Simulation summary

BC$_{2}$N (P222$_{1}$), (110) surface plane, 10.2 Å film by PBEsol -> mean distance to the nearest neighbour 1.493 Å, distance between the film's outermost nuclei 8.905 Å, shortest distance between two atoms 1.395 Å
AgIn (P-6m2), (11-20) surface, 11.1 Å film by PBEsol -> mean distance to the nearest neighbour 2.812 Å, distance between the film's outermost nuclei 9.834 Å, shortest distance between two atoms 2.749 Å
FeTi$_{2}$S$_{4}$ (C2/m), (001) surface plane, 10.0 Å film by LDA (remark: doubtful) -> mean distance to the nearest neighbour 2.249 Å, distance between the film's outermost nuclei 9.453 Å, shortest distance between two atoms 2.206 Å
ScGaAlN$_{3}$ (P3m1), (11-20) surface plane, 9.2 Å film by PBE -> mean distance to the nearest neighbour 1.932 Å, distance between the film's outermost nuclei 8.193 Å, shortest distance between two atoms 1.865 Å
CoCuSi$_{2}$, thin (010)-oriented layer, about 12 Å thick (on the ordered crystal's own axes), with Au for the outermost Cu by PBE -> mean distance to the nearest neighbour 2.330 Å, height between the outermost atoms 10.78 Å, distance from a replaced site to the nearest atom of the rest of the film 2.496 Å
Co6Pd (C2/m), (100) surface, 4.2 Å film by PBE -> mean distance to the nearest neighbour 2.395 Å, distance between the film's outermost nuclei 3.416 Å, shortest distance between two atoms 2.365 Å
selenium (Se) (Pbam), (110) surface plane, 7.2 Å film by PBEsol (remark: doubtful: differences from other cells or methods may come from unequal k-meshes, smearings or other settings) -> mean distance to the nearest neighbour 2.385 Å, distance between the film's outermost nuclei 5.755 Å, shortest distance between two atoms 2.376 Å
lacunar spinel V$_{4}$GaS$_{8}$ (F-43m), (001) surface plane, 14.4 Å film by PBEsol -> mean distance to the nearest neighbour 2.268 Å, distance between the film's outermost nuclei 12.26 Å, shortest distance between two atoms 2.198 Å
HfSiC2 (R3m), (11-20) surface, 4.9 Å film by PBEsol -> mean distance to the nearest neighbour 1.926 Å, distance between the film's outermost nuclei 3.548 Å, shortest distance between two atoms 1.813 Å
RuAl$_{2}$N$_{3}$ (Pmmn), (010) surface plane, 8.3 Å film by PBEsol -> mean distance to the nearest neighbour 2.009 Å, distance between the film's outermost nuclei 6.351 Å, shortest distance between two atoms 1.971 Å
ordered NbW$_{0.5}$Mo$_{0.5}$ (Cmm2), (010) surface plane, 6.9 Å film by PBE -> mean distance to the nearest neighbour 2.743 Å, distance between the film's outermost nuclei 4.639 Å, shortest distance between two atoms 2.701 Å
Ba2YNbO6 (Fm-3m), (110) surface, 8.9 Å film by r2SCAN -> mean distance to the nearest neighbour 2.153 Å, distance between the film's outermost nuclei 8.520 Å, shortest distance between two atoms 1.837 Å